Computed values

crystal & case & method & remark & result \\
\hline
hydroxylated α-cristobalite SiO$_{2}$(101) (4.9 OH/nm², single silanols) & etch step (*O)3SiBr + HF(g) → (*O)2SiBrF + *OH (HF breaking the Si-O back bond), 1.63 nm² surface cell & rev-vdW-DF2//r2SCAN+rVV10 & not checked against measurements & energy of adsorption before reaction (negative = favourable) -0.57 eV; energy change on forming the product from the separated reactants 0.74 eV; reaction energy from separated reactants to product at the most favorable site found -0.34 eV \\
Si(111), with one H on each top Si atom & etch step (*Si)GeI3 + H(g) → *Si• + GeHI3(g) (H• breaking the last Ge-Si back bond, from the Ge side), 1.15 nm² cell & RPBE//r2SCAN+rVV10 & not checked against measurements & adsorption energy of the reactant in the initial state, negative when bound 0.08 eV; reaction energy from the separated reactants to the separated products -1.46 eV \\